r2SCAN with semicore states predicts that a Ga atom (bonded to 4 O at 1.81 to 1.86 Å) in amorphous ternary oxide containing indium and gallium in a mole ratio of 1 to 5 (defect-free, melt-quenched sample 6) (remark: such values missed their lab check; a learned potential made the glass) has a gallium-71 quadrupolar coupling C_Q of -18.6 MHz.

r2SCAN gives a Ga atom (bonded to 5 O; 2.79 Å from the defect) at interstitial H (charge -1; as a hydroxyl; nearest metals Ga at 2.4 Å, Ga at 2.7 Å, Ga at 2.7 Å, In at 2.7 Å and In at 2.8 Å) in amorphous indium gallium zinc oxide with an atomic ratio of In:Ga:Zn = 1:3:2 (remark: such values missed their lab check; a learned potential made the glass; metals trap two of the electrons, and in HSE06 such forms are almost never as stable as charge +1) a gallium-71 quadrupolar coupling C_Q of 15.2 MHz and an electric field gradient asymmetry parameter of 0.70.